First-principles data

a free-standing (010) film of 7 cation layers cut from θ (C2/m) Al2O3, indexed on a 11.8 × 2.9 × 5.6 Å cell, bare by PBEsol on r2SCAN+rVV10 geometries (remark: not checked against measurements) -> energy of the crystal that it was cut from relative to the bulk α (corundum, R-3c) phase 94.7 meV per cation